First-principles data

TaW3S6Te2 (P3m1), -0.75% uniaxial strain along [1-100] / PBE+D3(BJ) / density of states within about 0.4 eV of the Fermi energy: 0.233 states/eV per atom / E_strain: 0.308 meV/atom / longitudinal stress in uniaxial tension (+) or compression (−): -0.952 GPa
NbW2MoS8 (P3m1), 4 GPa / rev-vdW-DF2 (remark: doubtful) / density of states within about 0.4 eV of the Fermi energy: 0.184 states/eV per atom
LiPdGa2 (Pm-3m) / r2SCAN / density of states within about 0.4 eV of the Fermi energy: 0.289 states/eV per atom / energy relative to the ordered Fm-3m structure: 73.22 meV/atom
MoSnS2Te2 (Imm2) / LAK / density of states within about 0.4 eV of the Fermi energy: 0.371 states/eV per atom
MnFe2CoNi8 (Pmm2), +1.6% biaxial strain in the (010) plane, other dimensions held / PBE / density of states within about 0.4 eV of the Fermi energy: 0.864 states/eV per atom / spin polarization near the Fermi level: -42.43 % / maximum local spin moment: 3.357 μ_B / E_strain: 7.178 meV/atom / half-trace of the in-plane stress tensor (compression negative): 6.113 GPa
Mg2Cu (Fddd), uniaxial [010] strain of +1% / r2SCAN / density of states within about 0.4 eV of the Fermi energy: 0.316 states/eV per atom / E_strain: 0.418 meV/atom / longitudinal stress in uniaxial tension (+) or compression (−): 1.005 GPa
WGeSi (Ibam), uniaxial [010] strain of -1.2% / PBEsol / density of states within about 0.4 eV of the Fermi energy: 0.202 states/eV per atom / E_strain: 2.879 meV/atom / longitudinal stress in uniaxial tension (+) or compression (−): -5.331 GPa
Zr6AlSiC4 (P-6m2) / LDA / density of states within about 0.4 eV of the Fermi energy: 0.294 states/eV per atom